DFT results

interstitial H in amorphous Ga-Sn-Zn oxide (Ga:Sn:Zn = 1:2:4), charge -1, as a hydroxyl whose O is bonded to Sn at 2.20 Å, Sn at 2.21 Å, Sn at 2.47 Å, with the next O 1.86 Å from H
functional: r2SCAN
remark: a learned potential made the glass; this method's wavenumbers just missed their lab check
harmonic O–H stretch wavenumber: 3558 cm⁻¹
O–H bond distance: 0.972 Å
Bader charge of H: 0.59 e